Simulation summary

- 2-atom manganese nucleus on the clean ZrN(100) surface, lowest-energy structure lying parallel to the surface: r²SCAN+rVV10 shortest Mn-Mn distance in the cluster 2.85 Å, shortest interatomic distance to N in the surface 2.05 Å, total Bader charge of the cluster -0.16 e, Hirshfeld-partitioned net spin moment on the supported cluster 9.2 μ_B, adhesion energy relative to the free cluster frozen in its supported geometry (positive = bound) 4.32 eV
- SiO₂(101)-supported Mn_3 (α-cristobalite phase, 2.4 –OSiMe3 and 2.4 –OH per nm² of surface), lowest-energy structure lying parallel to the surface: r²SCAN+rVV10 (remark: the flat form isn't level) shortest Mn-Mn distance in the cluster 2.78 Å, shortest interatomic distance to H in the surface 2.79 Å, total Bader charge of the cluster 0.12 e, Hirshfeld-partitioned net spin moment on the supported cluster 14.8 μ_B, adhesion energy relative to the free cluster frozen in its supported geometry (positive = bound) 0.38 eV